DFT results

At the HSE06 ΔSCF on r²SCAN+rVV10 geometries level, a surface Si atom (bonded to 3 Si, and to Ru of the adsorbate; 3.0 Å below the adsorbate-free surface's top heavy atom) beside reacted RuO4 (split into O2Ru (on Si) and 2 × O (on Si)) on Si(100)-2×1 surface saturated with H–Si–Si–OH dimers, all oriented the same way within a row (coverage = 0.85/nm2) (remark: its lab check passed, but had no case like this; other products may be lower) shows a Si 2p3/2 core-level binding energy (CLBE, from the surface's pre-adsorption vacuum level, aligned to one measured peak) of 102.87 eV and a Si 2p3/2 CLS relative to the substrate component of -0.81 eV.
At the RPBE ΔSCF on r²SCAN+rVV10 geometries level, a surface Si atom (bonded to 3 Co and 2 Si, and to O of the adsorbate; 0.1 Å above the adsorbate-free surface's top heavy atom) beside intact adsorbed hexafluoroacetylacetone (enol) on bare CoSi2(111), ending in a Si-Co-Si trilayer (coverage 0.91 per nm²) (remark: its lab check passed, but had no case like this) shows a Si 2p3/2 core-level binding energy (CLBE, Fermi-level reference, aligned to one measured peak) of 99.85 eV and a Si 2p3/2 CLS relative to the substrate component of 0.35 eV.